Simulation summary

VSe3 (vanadium selenide) in P2_1/m, T/K = 300 | r2SCAN+rVV10 | cubic forces at classical thermal displacements percent of harmonic: 19 | four phonon percent of heat carrying phonons scattering: 7 | tunnelling percent of conductivity: 4
NiSiTe in Pca2_1, T/K = 300 | r2SCAN | cubic forces at classical thermal displacements percent of harmonic: 16 | four phonon percent of heat carrying phonons scattering: 3 | tunnelling percent of conductivity: 1
CuNbO3F in P-1, at 300 K | r2SCAN | cubic forces at classical thermal displacements percent of harmonic: 15 | four phonon percent of heat carrying phonons scattering: 9 | tunnelling percent of conductivity: 6
Mg3In2S6 in R3, at 600 K | r2SCAN+rVV10 | cubic forces at classical thermal displacements percent of harmonic: 29 | four phonon percent of heat carrying phonons scattering: 15 | tunnelling percent of conductivity: 10
half-Heusler LiCdSb, T/K = 300 | r2SCAN+rVV10 | cubic forces at classical thermal displacements percent of harmonic: 27 | four phonon percent of heat carrying phonons scattering: 17 | tunnelling percent of conductivity: 2
Dy2HfS5 (dysprosium hafnium sulfide) in Pnma, T/K = 300 | r2SCAN | cubic forces at classical thermal displacements percent of harmonic: 15 | four phonon percent of heat carrying phonons scattering: 4 | tunnelling percent of conductivity: 8
CuMnCrS4 (copper manganese chromium sulfide) in Imma, T/K = 600 | r2SCAN | cubic forces at classical thermal displacements percent of harmonic: 24 | four phonon percent of heat carrying phonons scattering: 10 | tunnelling percent of conductivity: 5
Ba3MnS5 (barium manganese sulfide) in I4/mcm, T/K = 300 | r2SCAN+rVV10 | cubic forces at classical thermal displacements percent of harmonic: 21 | four phonon percent of heat carrying phonons scattering: 15 | tunnelling percent of conductivity: 24
BaGaF5 in P212121, at 300 K | r2SCAN | cubic forces at classical thermal displacements percent of harmonic: 20 | four phonon percent of heat carrying phonons scattering: 11 | tunnelling percent of conductivity: 28
YWN3 (yttrium tungsten nitride) in Cmcm, T/K = 600 | r2SCAN | cubic forces at classical thermal displacements percent of harmonic: 18 | four phonon percent of heat carrying phonons scattering: 6 | tunnelling percent of conductivity: 4
Mg2SeS in R-3m, at 600 K | r2SCAN | cubic forces at classical thermal displacements percent of harmonic: 27 | four phonon percent of heat carrying phonons scattering: 19 | tunnelling percent of conductivity: 12
Sr2CuTe2F2 in P-4m2, T/K = 300 | r2SCAN | cubic forces at classical thermal displacements percent of harmonic: 25 | four phonon percent of heat carrying phonons scattering: 7 | tunnelling percent of conductivity: 4
ilmenite-type magnesium metastannate, T/K = 600 | r2SCAN | cubic forces at classical thermal displacements percent of harmonic: 19 | four phonon percent of heat carrying phonons scattering: 7 | tunnelling percent of conductivity: 8
Cu2Al2TeSe3 in C2, T/K = 600 | r2SCAN | cubic forces at classical thermal displacements percent of harmonic: 28 | four phonon percent of heat carrying phonons scattering: 23 | tunnelling percent of conductivity: 6
In4Se3S2 in C2/m, T/K = 300 | r2SCAN+rVV10 | cubic forces at classical thermal displacements percent of harmonic: 24 | four phonon percent of heat carrying phonons scattering: 10 | tunnelling percent of conductivity: 10
ZnO in P3m1, at 300 K | r2SCAN | cubic forces at classical thermal displacements percent of harmonic: 22 | four phonon percent of heat carrying phonons scattering: 15 | tunnelling percent of conductivity: 2
La2MnZnAs2O2 in P-4m2, T/K = 600 | r2SCAN | cubic forces at classical thermal displacements percent of harmonic: 24 | four phonon percent of heat carrying phonons scattering: 11 | tunnelling percent of conductivity: 4
IrTaO4 (iridium tantalum oxide) in I4_1md, T/K = 300 | r2SCAN | cubic forces at classical thermal displacements percent of harmonic: 14 | four phonon percent of heat carrying phonons scattering: 5 | tunnelling percent of conductivity: 3
disodium pentasulfide in Pnma, T/K = 300 | r2SCAN | cubic forces at classical thermal displacements percent of harmonic: 24 | four phonon percent of heat carrying phonons scattering: 13 | tunnelling percent of conductivity: 27
double perovskite Ba2ScNbO6, T/K = 300 | r2SCAN | cubic forces at classical thermal displacements percent of harmonic: 14 | four phonon percent of heat carrying phonons scattering: 8 | tunnelling percent of conductivity: 7
Mg15ZnO16 (magnesium zinc oxide) in P4/mmm, T/K = 300 | r2SCAN | cubic forces at classical thermal displacements percent of harmonic: 12 | four phonon percent of heat carrying phonons scattering: 6
trisodium antimonate in P2/c, T/K = 300 | r2SCAN | cubic forces at classical thermal displacements percent of harmonic: 17 | four phonon percent of heat carrying phonons scattering: 18 | tunnelling percent of conductivity: 12
Sr3Ge2B6O16 in P-1, T/K = 300 | r2SCAN | cubic forces at classical thermal displacements percent of harmonic: 13 | four phonon percent of heat carrying phonons scattering: 11 | tunnelling percent of conductivity: 11
InSiS3 in C2/m, at 300 K | r2SCAN+rVV10 | cubic forces at classical thermal displacements percent of harmonic: 16 | four phonon percent of heat carrying phonons scattering: 21 | tunnelling percent of conductivity: 5